Computed values

Ni3Ti-type ZrPd3, (10-11) surface plane, t_film = 9.7 Å | DFT (PBEsol) | surface energy 2.37 J/m2
ZrBi in P213, (001) surface, 8.6 Å film | hybrid DFT (HSE06) (remark: doubtful: it includes the strain energy of another functional's geometry) | surface energy 0.99 J/m2
tetragonal SrScPd2Al intermetallic in I-4m2, #119, (100) surface plane, t_film = 6.4 Å | MACE-MPA-0 (machine-learned potential) | surface energy 0.96 J/m2
monoclinic gold indium antimonide Au6In3Sb2 in P21/c, #14, (001) surface plane, t_film = 4.9 Å | PET-OMat-S (machine-learned potential) (remark: doubtful: the cells may differ in a second way, such as a distortion that only some of them made, so their differences needn't come from the stated change) | surface energy 0.40 J/m2
orthorhombic BaAuGa2 intermetallic in Cmcm, #63, (001) surface plane, t_film = 3.6 Å | WC (remark: doubtful: it includes the strain energy of another functional's geometry) | surface energy 0.98 J/m2
AgIn4 in I4/m, (110) surface, 4.9 Å film | hybrid DFT (HSE06) (remark: doubtful: it includes the strain energy of another functional's geometry) | surface energy 0.38 J/m2
tetragonal lanthanum rhodium nickel phosphide LaRhNiP2 in P4/nmm, #129, (100) surface plane, t_film = 8.1 Å | HISS (remark: doubtful: it includes the strain energy of another functional's geometry) | surface energy 1.06 J/m2
hexagonal YRh2Sn intermetallic in P63/mmc, #194, (10-10) surface plane, t_film = 7.7 Å | DFT (PBEsol) | surface energy 1.82 J/m2
tetragonal Pd2Cu2InSn intermetallic in I4mm, #107, (100) surface plane, t_film = 5.6 Å | SevenNet-0 (machine-learned potential) | surface energy 1.00 J/m2
rhombohedral Mo2Ru5 intermetallic in R-3m, #166, (11-20) surface plane, t_film = 5.4 Å | DFT (PBEsol) | surface energy 3.02 J/m2
rhombohedral Ca4Pd2Au intermetallic in R-3m, #166, (0001) surface plane, t_film = 8.1 Å | DFT (PBEsol) | surface energy 0.54 J/m2
In3PAs2 in P-3m1, (10-10) surface, 13.7 Å film | optB86b-vdW (remark: doubtful: it includes the strain energy of another functional's geometry) | surface energy 0.85 J/m2
tetragonal Y5CuIn4 intermetallic in P4/mmm, #123, (110) surface plane, t_film = 9.9 Å | hybrid DFT (HSE06) (remark: doubtful: it includes the strain energy of another functional's geometry) | surface energy 0.95 J/m2
tetragonal Ta3Mo2 intermetallic in I4/mmm, #139, (110) surface plane, t_film = 9.1 Å | DFT (r2SCAN) | surface energy 2.75 J/m2
cubic PdAgZnIn intermetallic in F-43m, #216, (110) surface plane, t_film = 4.5 Å | DFT (r2SCAN) | surface energy 0.82 J/m2
rhombohedral yttrium platinum phosphide Y2Pt6P in R-3m, #166, (0001) surface plane, t_film = 17.0 Å | hybrid DFT (HSE06) (remark: doubtful: it includes the strain energy of another functional's geometry) | surface energy 0.99 J/m2